DFT results

Q: What does r2SCAN meta-GGA give for TaTiW2 (F-43m)?
A: The formation energy is -0.02 eV per atom.

Task: estimate the r2SCAN meta-GGA result for CuPd2Zr (I4/mmm).
Answer: N(E) within ~0.2 eV of E_F 0.384 states/eV per atom, avg. Fermi velocity v_F 5.310 10⁵ m/s, isotropically averaged Drude plasma energy 4.619 eV, ħω_p,ab 4.622 eV, Drude plasma energy ħω_p along the c axis 4.611 eV and bulk resistivity × MFP, directional mean 13.87 10⁻¹⁶ Ω m²